LiAl₂ [I4/mmm, No. 139], wavelength: 633, thickness: 10; PBEsol, from the optical spectrum; Drude plasma frequency 7.71 eV
Nb₄C₂SCl₂ [R3m, No. 160], wavelength: 1240, thickness: 10; r²SCAN+rVV10, from the optical spectrum; Drude plasma frequency 4.36 eV
SrMgPt [Pnma, No. 62]; r²SCAN, from the optical spectrum; Drude plasma frequency 3.79 eV
Na₄PtH₄ [I4/m, No. 87]; r²SCAN+rVV10, from the optical spectrum; Drude plasma frequency 3.77 eV
KBa₂Au₃ [P3̄m1, No. 164]; r²SCAN, from the optical spectrum; Drude plasma frequency 4.02 eV
BiPtS [Imma, No. 74]; r²SCAN, from the optical spectrum; Drude plasma frequency 6.12 eV
TaO₂ [I4₁/amd, No. 141]; r²SCAN, from the optical spectrum; Drude plasma frequency 5.32 eV
ThCoB [P4/nmm, No. 129]; r²SCAN, from the optical spectrum; Drude plasma frequency 3.57 eV
Cs2AuC6 [P-3m1], wavelength: 633, thickness: 10; PBE, from the optical spectrum; Drude plasma frequency 3.28 eV
In11Ta4F24 [P-1], wavelength: 633, thickness: 10; r²SCAN+rVV10, from the optical spectrum; Drude plasma frequency 2.50 eV
LiCdIn [Pmma, No. 51]; r²SCAN, from the optical spectrum; Drude plasma frequency 5.07 eV
Cu₁₆Si₁₁O₂₄ [P4̄, No. 81], wavelength: 633, thickness: 10; r²SCAN, from the optical spectrum; Drude plasma frequency 2.14 eV
Sc₂HfSe₄ [P2/c, No. 13], wavelength: 633, thickness: 200; r²SCAN+rVV10, from the optical spectrum; Drude plasma frequency 3.65 eV
BaPt₂Al₂ [P4/nmm, No. 129]; r²SCAN, from the optical spectrum; Drude plasma frequency 4.76 eV
Ba₃N₄ [C2, No. 5], wavelength: 633, thickness: 10; r²SCAN, from the optical spectrum; Drude plasma frequency 3.54 eV
HfZr₂Sb₃ [Cmcm, No. 63]; r²SCAN, from the optical spectrum; Drude plasma frequency 2.13 eV
TiWRe2 [Fm-3m]; r²SCAN, from the optical spectrum; Drude plasma frequency 3.93 eV
BaCaNi₄P₄ [P4/mmm, No. 123], wavelength: 800, thickness: 10; PBEsol, from the optical spectrum; Drude plasma frequency 4.05 eV
Li₅Ni₃N₃ [P6̄2m, No. 189]; r²SCAN+rVV10, from the optical spectrum; Drude plasma frequency 5.14 eV
Ni₃Si₅P [P3m1, No. 156]; r²SCAN, from the optical spectrum; Drude plasma frequency 4.57 eV
Pd₂Sn [P6₃/mmc, No. 194], wavelength: 633, thickness: 10; PBE, from the optical spectrum; Drude plasma frequency 6.07 eV
NbPSe [Immm]; r²SCAN+rVV10, from the optical spectrum; Drude plasma frequency 3.01 eV
BiSb [Fm3̄m, No. 225]; r²SCAN+rVV10, from the optical spectrum; Drude plasma frequency 5.61 eV
MgAu₂ [Cmcm, No. 63]; r²SCAN, from the optical spectrum; Drude plasma frequency 7.08 eV